Crystal; Symmetry; Case; Theory; Remark; Result
ordered BiSbSe0.5S0.5Te2; #8; 2D slab, 3 layers; LDA; doubtful; VBM depth below vacuum 5.86 eV
InGa2AlAs4; Cm; -; PBEsol; -; average volume per atom 24.0 Å³/atom
A7 Sb; -; point defect H_i (q = 0), 32-atom cell; PBEsol; -; largest host-atom relaxation distance 0.220 Å
NbTiO4; Cmmm; (010) surface, 13.6 Å film; MACE-MPA-0 (machine-learned potential); -; surface energy σ 0.43 J/m²
wurtzite CdTe; -; point defect O_i (q = 0), 36-atom cell, Te-rich; SevenNet-l3i5 (machine-learned potential); -; formation enthalpy -0.21 eV
TiNiCd; #189; point defect Au_Ni (next to 3 Cd, 2 Ni and 6 Ti), 16.7% Au; r2SCAN; -; DOS near EF (about ±0.4 eV) 0.871 states/eV per atom
Hf4AlNbC6; #5; -; MACE-MPA-0 (machine-learned potential); -; incompressibility 254 GPa
C54 TiGe2; #70; point defect Va_Ge (q = 0), 36-atom cell, Ge-rich; MACE-MPA-0 (machine-learned potential); -; formation enthalpy 1.42 eV
BiRuO3; #161; -; r2SCAN; -; formation energy -1.08 eV/atom
Ge3N4; #220; -; PBEsol; doubtful; directional harmonic mean hole mass ⟨1/mh*⟩⁻¹ 1.448 mₑ
Hg5S2Se2Te; Imm2; -; PET-OMat-S (machine-learned potential); -; "G_Hill 13.76 GPa; VRH Young's modulus 37.18 GPa; polycrystalline Poisson's ratio ν (Hill average) 0.351; longitudinal wave velocity of the polycrystalline aggregate 2.848 km/s; aggregate shear-wave velocity VS 1.364 km/s; ΘD (elastic) 146.4 K"
ordered Ta0.5Nb0.5WO4; #35; -; LDA; doubtful: it includes the strain energy of another functional's geometry; formation energy -2.62 eV/atom
ordered Sb2Se1.5Te1.5; #12; (010) slab, 8.3 Å film; HSE06; -; electron affinity 3.87 eV
InTe-II; -; point defect Va_In (q = 0), 32-atom cell, In-rich; PBEsol; -; formation enthalpy 0.51 eV
BaSr4; R-3m; (10-11) surface, 10.9 Å film; PBEsol; -; DOS near EF (about ±0.2 eV) 1.614 states/eV per atom
Cu; -; (111) slab, about 8 Å thick, with Au for the outermost Cu; r2SCAN; -; DOS near EF (about ±0.2 eV) 0.267 states/eV per atom
CdCl2; -; point defect In_Cd in a sheet, 14.3% In; HSE06@PBE; -; electron affinity 4.74 eV
NbN; #109; (110) slab, 4.1 Å film; PBE; -; "mean nearest-neighbour distance 2.089 Å; slab thickness between the outermost nuclei 2.881 Å; closest atom–atom distance 2.056 Å"
ZrN; #194; point defect Va_Zr (q = 0), 36-atom cell, N-rich; SCAN; doubtful: it includes the strain energy of another functional's geometry; formation enthalpy 0.40 eV
MoReS4; #6; 2D slab, 1 layer; LDA+SOC; -; electron work function 4.79 eV
V2MoRu; #225; -; r2SCAN; -; "a-axis length 6.046 Å; density 8.985 g/cm^3; mean nearest-neighbour distance 2.618 Å; closest atom–atom distance 2.618 Å"
Ga10AlInP10As2; #1; -; PBE; -; electron band mass 0.24 mₑ
ScAlN2; P4/mmm; (110) surface, 6.4 Å film; PBEsol; -; surface energy σ 1.19 J/m²
ordered Ge0.5Sn0.5O2; #4; -; PBE; -; average volume per atom 17.2 Å³/atom